Calculated properties

Within r²SCAN, Na4Cu5O10 (C2/m) is found to have a shear modulus G of 24 GPa and an E of 63 GPa.
Within r²SCAN, Y2RuO5 (Pnma) is found to have a calculated minimum direct energy gap of 0.31 eV.
Within r2SCAN+U, Cu5Co13O24 (C2, no. 5) is found to have a ΔHf of -1.1 eV per atom.
CoFeIn2GaO7 (P63mc) was studied in r2SCAN+U, where its largest site-resolved magnetic moment equals 3.83 μB, its saturation magnetic polarisation Js equals 0.00 T and its lowest energy among non-FM spin configurations, referenced to FM equals -113 meV per magnetic atom.